DFT results

ωB97X-D3(BJ) gives gaseous InHBr2⁺ (doublet, cation of: dibromohydridoindium) a Hirshfeld charge on In of 0.78 e, a Hirshfeld charge on H of 0.00 e, a Hirshfeld charge on each Br atom of 0.11 e, a Hirshfeld spin density on In of 0.01, a Hirshfeld spin density on H of 0.00 and a Hirshfeld spin population per Br atom of 0.50.
ωB97X-D3(BJ) predicts that gaseous InH3(AsH3)⁺ (doublet, in loosely held pieces, cation of: (arsine)trihydridoindium) has a Hirshfeld charge on In of 0.55 e and a Hirshfeld spin density on In of 0.69.
ωB97X-D3(BJ) gives gaseous InEt2⁺ (singlet, cation of: diethylindium) a Hirshfeld charge on In of 0.89 e and a Hirshfeld charge per ethyl ligand of 0.05 e.
ωB97X-D3(BJ) gives gaseous In(PH3)⁻ (triplet, anion of: (phosphine)indium) a Hirshfeld charge on In of -0.86 e, a Hirshfeld charge of the phosphine ligand of -0.14 e, a Hirshfeld spin density on In of 1.64 and a Hirshfeld spin population on the PH₃ ligand of 0.36.
ωB97X-D3(BJ) gives gaseous InH2(NEtMe)⁺ (doublet, cation of: (ethylmethylamido)dihydridoindium) a Hirshfeld charge on In of 0.68 e, a net Hirshfeld charge on each monatomic H ligand of the central In of -0.08 e, a Hirshfeld fragment charge q(NEtMe) of 0.48 e, a Hirshfeld spin density on In of 0.02, a Hirshfeld spin population on each terminal H atom bonded to the central In of 0.01 and an ethylmethylamido Hirshfeld spin population of 0.97.
ωB97X-D3(BJ) gives gaseous InH3(C2H4)⁻ (doublet, anion of: (ethylene)trihydridoindium) a Hirshfeld charge on In of 0.13 e, a net Hirshfeld charge on each monatomic H ligand of the central In of -0.23 e, a Hirshfeld charge of the ethene ligand of -0.44 e, a Hirshfeld spin density on In of 0.11, a lowest integrated spin density of one terminal H on the central In (Hirshfeld partitioning) of 0.00 and a maximum Hirshfeld atomic spin population among the single-atom H ligands at the In centre of 0.03.
ωB97X-D3(BJ) gives gaseous InMe3(thf)⁻ (doublet, in loosely held pieces, anion of: trimethyl(tetrahydrofuran)indium) (remark: the ion is at best metastable) a Hirshfeld charge on In of 0.10 e and a Hirshfeld spin density on In of 0.74.
ωB97X-D3(BJ) gives gaseous InCl(PH3) (name: chloro(phosphine)indium) a Hirshfeld charge on In of 0.29 e, a Hirshfeld charge on Cl of -0.37 e and a Hirshfeld charge of the phosphine ligand of 0.08 e.
ωB97X-D3(BJ) gives gaseous InH3(py) (name: trihydrido(pyridine)indium) a Hirshfeld charge on In of 0.27 e, a net Hirshfeld charge on each monatomic H ligand of the central In of -0.18 e and a Hirshfeld charge on the pyridine ligand of 0.26 e.
ωB97X-D3(BJ) gives gaseous InMe(NMe3)⁺ (doublet, cation of: methyl(trimethylamine)indium) a Hirshfeld charge on In of 0.60 e, a Hirshfeld charge of the methyl ligand of -0.01 e, a Hirshfeld charge on the trimethylamine ligand of 0.41 e, a Hirshfeld spin density on In of 0.61, a Hirshfeld-partitioned spin population of the methyl fragment of 0.30 and a Hirshfeld spin population on the trimethylamine ligand of 0.08.
ωB97X-D3(BJ) predicts that gaseous InMe(NH3) (name: ammine(methyl)indium) has a Hirshfeld charge on In of 0.16 e, a Hirshfeld charge of the methyl ligand of -0.32 e and a Hirshfeld partial charge of the ammonia ligand of 0.16 e.
ωB97X-D3(BJ) predicts that gaseous InCl2(PH3)⁺ (singlet, cation of: dichloro(phosphine)indium) has a Hirshfeld charge on In of 0.74 e, a Hirshfeld charge on each Cl atom of -0.13 e and a Hirshfeld charge of the phosphine ligand of 0.52 e.
ωB97X-D3(BJ) gives gaseous In(NH2)2⁺ (singlet, cation of: diamidoindium) a Hirshfeld charge on In of 1.05 e and a Hirshfeld partial charge of each amido group of -0.03 e.
ωB97X-D3(BJ) predicts that gaseous InBr3(CO) (name: tribromo(carbonyl)indium) has a Hirshfeld charge on In of 0.49 e, a Hirshfeld charge on each Br atom of -0.21 e and a charge on the carbonyl ligand from Hirshfeld population analysis of 0.15 e.
ωB97X-D3(BJ) predicts that gaseous In(vinyl)3⁺ (doublet, cation of: trivinylindium) has a Hirshfeld charge on In of 0.74 e, a least positive Hirshfeld charge on one vinyl ligand of -0.02 e, a most positive Hirshfeld charge on one vinyl ligand of 0.29 e, a Hirshfeld spin density on In of 0.11, a lowest Hirshfeld spin population on one vinyl ligand of 0.04 and a highest Hirshfeld spin population on one vinyl ligand of 0.82.
ωB97X-D3(BJ) predicts that gaseous In(NMe2)⁺ (doublet, cation of: (dimethylamido)indium) has a Hirshfeld charge on In of 0.68 e, a Hirshfeld (stockholder) charge on the dimethylamido moiety of 0.32 e, a Hirshfeld spin density on In of 0.02 and a Hirshfeld spin population on the dimethylamido ligand of 0.98.